Computed values

Sr3Sn2N2 (I4/mmm) was studied in r2SCAN meta-GGA, where its permittivity at 633 nm (ε1) equals 4.4 and its permittivity at 633 nm (ε2) equals 3.4.

Pd$_4$AuB (C2/c) was studied in r2SCAN meta-GGA, where its unscreened plasma energy of free electrons equals 4.94 eV, its least unscreened plasma energy over polarisations equals 4.32 eV, its lowest plasmon equals 21.64 eV, its plasmonic quality −ε1/ε2 at 633 nm equals 0.38, its sunlight absorbed by an opaque piece equals 36 % and its daylight through a 10 nm film equals 28 %.

Within r2SCAN meta-GGA, hexagonal perovskite BaVS$_3$ is found to have an absorption of a small sphere in water (400 to 700 nm) of 8.6 μm²/μm³ and an absorption of a small sphere in water (700 to 1350 nm) of 9.1 μm²/μm³.

ZrPt$_2$Au (I$\bar{4}$m2) was studied in r2SCAN meta-GGA, where its plasma frequency equals 4.51 eV, its rms Fermi velocity equals 6.94 ×10⁵ m/s, its resistivity times mean free path equals 17.7 ×10⁻¹⁶ Ω m², its lowest plasma frequency equals 4.29 eV, its highest plasma frequency equals 4.61 eV and its resistivity times mean free path along best axis equals 17.3 ×10⁻¹⁶ Ω m².